Simulation summary

r2SCAN+rVV10 with HSE06 band edges run on AlInP2(112) [zincblende (110)]/Ag5SbS4(010) junction finished: VBM of AlInP2 relative to Ag5SbS4 = -0.02 eV, CBM of AlInP2 relative to Ag5SbS4 = 0.68 eV
r2SCAN+rVV10 with HSE06 band edges run on zirconium disilicide (010)/CaZnF4(001) (remark: this method failed a lab check: a barrier's change between two metals on one substrate) finished: n-type barrier height = 0.34 eV, p-type barrier height = 7.49 eV
r2SCAN+rVV10 run on I-42d AgGaS2(103) on I-42d AgAlSe2(103) (remark: not checked against measurements) finished: VBM of AgGaS2 relative to AgAlSe2 = -0.08 eV, CBM of AgGaS2 relative to AgAlSe2 = -0.27 eV
r2SCAN+rVV10 with HSE06 band edges run on Fm-3m NiSi2(111) on Fm-3m Xe(111) (remark: this method failed a lab check: a barrier's change between two metals on one substrate) finished: n-type barrier height = 3.36 eV, p-type barrier height = 3.61 eV